DFT results

Calculations on ThMn$_{2}$Pt$_{3}$Sb$_{3}$ [Imm2, no. 44] with DFT-r2SCAN yield a magnetic moment of 1.01 μB per atom.
With DFT-r2SCAN, we obtain for TiRh3Al2 [C2/m] a magnetic moment of 0.00 μB per atom.
Calculations on NiIrGe$_{2}$ [Pmc2$_{1}$, no. 26] with r²SCAN+rVV10 yield a magnetic moment of 0.00 μB per atom.
With DFT-r2SCAN, we obtain for Rh$_{2}$Ir$_{3}$ [I4/mmm, no. 139] a magnetic moment of 0.00 μB per atom.
Calculations on Mo$_{7}$Tc$_{2}$Pb [Cmcm, no. 63] with DFT-PBEsol yield a magnetic moment of 0.00 μB per atom.
With DFT-r2SCAN, we obtain for Gd$_{5}$Si$_{3}$ [P6$_{3}$/mcm, no. 193] a magnetic moment of 4.75 μB per atom.
With r²SCAN+D4, we obtain for NbAsO$_{4}$ [Pnma, no. 62] a magnetic moment of 0.00 μB per atom.
With r²SCAN+rVV10, we obtain for MgCuP [Pnma, no. 62] a magnetic moment of 0.00 μB per atom.
With DFT-r2SCAN, we obtain for BaIr$_{2}$P$_{2}$ [P3$_{2}$21, no. 154] a magnetic moment of 0.00 μB per atom.
With r²SCAN+rVV10, we obtain for SeO2 [Pm] a magnetic moment of 0.00 μB per atom.
With DFT-r2SCAN, we obtain for Dy2Hf2O7 [Fd-3m] (remark: 4f moments left out) a magnetic moment of 0.00 μB per atom.
With DFT-r2SCAN, we obtain for Th$_{2}$Hf$_{3}$ [Pbcm, no. 57] a magnetic moment of 0.00 μB per atom.
With DFT-r2SCAN, we obtain for Ti$_{4}$NbC$_{4}$ [I4/m, no. 87] a magnetic moment of 0.00 μB per atom.
Calculations on NaSbO$_{2}$(OH)$_{2}$ [P2$_{1}$/c, no. 14] with r²SCAN+rVV10 yield a magnetic moment of 0.00 μB per atom.
Calculations on Ba$_{2}$NiPd$_{2}$PtTl$_{2}$In$_{2}$ [Pm, no. 6] with DFT-r2SCAN yield a magnetic moment of 0.00 μB per atom.
Calculations on SrLaPd$_{2}$ [Pmmn, no. 59] with DFT-r2SCAN yield a magnetic moment of 0.00 μB per atom.